formula, symmetry, system, method, work function [eV]
(011) orthorhombic Y4MgZn3 surface, "Pmmm, no. 47", terminated by YZn over YZn and YZn, r2SCAN, 3.47
(011) orthorhombic Yb8Si11 surface, "Imm2, no. 44", terminated by Si over YbSi, r2SCAN, 4.09
(100) L12 MnZn3 surface, "Pm-3m, no. 221", terminated by 2 Zn over MnZn, r2SCAN, 4.30
FeTa3S6, P6322, "(0001) surface, ending in 3 S over 3 Ta", r2SCAN, 5.98
Ba2LaGeSe5, Cmc21, "(001) surface, ending in Ba over Se", r2SCAN+rVV10, 2.03
Y3Pt2Si2, Cmcm, "(001) surface, ending in YPt over Y", r2SCAN, 3.59
(01-12) rhombohedral CuGaTe2 surface, "R3m, no. 160", terminated by Cu over Ga, r2SCAN+rVV10, 4.38
TiNbO4, Cm, "(11-1) surface, ending in 3 O over TiNb2", r2SCAN, 4.34